When AlGa$_{5}$N$_{5}$P in No. 1 is calculated with B1WC (remark: doubtful: it includes the strain energy of another functional's geometry), the enthalpy of mixing ΔH$_{mix}$ from the R3 end members Al$_{6}$N$_{5}$P and Ga$_{6}$N$_{5}$P is 3.880 meV atom⁻¹. We ran PBEsol+D3 on Al$_{3}$Ga$_{3}$N$_{5}$P in No. 1 (remark: doubtful: it includes the strain energy of another functional's geometry) and found that its enthalpy of mixing ΔH$_{mix}$ from the R3 end members Al$_{6}$N$_{5}$P and Ga$_{6}$N$_{5}$P is -7.379 meV atom⁻¹.